| formula | space group | case | theory | result |
|---|---|---|---|---|
| Ca6Te5 | C2/m | at 300 K | r2SCAN+rVV10 | median heat-carrier MFP 49 nm; median group velocity v$_{g}$ of the heat carriers 1.9 km/s; median relaxation time of heat-carrying phonons 21 ps |
| In$_{5}$AgTe$_{8}$ | P$\bar{4}$2m | at T = 300 K | r2SCAN+rVV10 | lattice thermal conductivity κ$_{L}$ of an individual 100 nm crystallite along the a axis 1.5 W/(m·K); κ$_{L}$ along b in a single 100 nm grain 1.5 W/(m·K); intragranular κ$_{lat}$ along the c axis (grain size 100 nm) 0.62 W/(m·K) |